Computed values

Within r2SCAN ΔSCF on r2SCAN+rVV10 geometries, a Hf atom (bonded to 4 N, and to Si and Ni of the surface) of intact adsorbed Hf(NMe2)4 on pristine (010) facet of Pnma NiSi (smallest lattice constant b) (adsorbed at an areal density of 0.44/nm²) (remark: not checked against measurements; the thin slab distorts; the surface is metastable, as it has a lower form; partly dissociated, with a bond stretched by over 18%; less sure for a transition metal in a compound) is found to have a ΔBE Hf 4f7/2 + φ (ref. Hf bonded to 4 N in gaseous Hf(NMe2)4, φ of the adsorbate-free surface) of 0.43 eV, an initial-state part of the Hf 4f7/2 shift (relative to Hf bonded to 4 N in gaseous Hf(NMe2)4, after adding the adsorbate-free surface's work function) of 2.72 eV and a final-state (screening) part of the Hf 4f7/2 shift (relative to Hf bonded to 4 N in gaseous Hf(NMe2)4, after adding the adsorbate-free surface's work function) of -2.29 eV. Within optB88-vdW on rev-vdW-DF2 geometries, an ordered monolayer of the amine C18H39N (R-NH2 → RNH2*, R = octadecyl) on bare WC(0001), ending in W (grafting density 3.9 molecules/nm², 2 per simulation cell) (remark: not checked against measurements) is found to have a SAM formation energy per molecule vs the unfunctionalized surface and gas-phase precursor (negative if exothermic) of -3.24 eV. Within DFT-PBEsol, the 180° DW on (11-20) in wurtzite-type CuBr (IDB with armchair geometry) (remark: not checked against measurements; the functionals may have ended in unlike forms of the wall) is found to have a domain wall formation energy per unit area of 9 mJ/m². Within DD-PBE0, oxygen vacancy (V_O) in amorphous gallium tin oxide with Ga:Sn = 1:1 (remark: a learned potential made the glass; not checked against measurements; in r2SCAN it would probably ionise first at most sites; a larger cell would probably lower r2SCAN's barrier at most sites) is found to have a std. dev. over sites of the lowest single-hop barrier for the vacancy to move, charge 0 of 0.93 eV.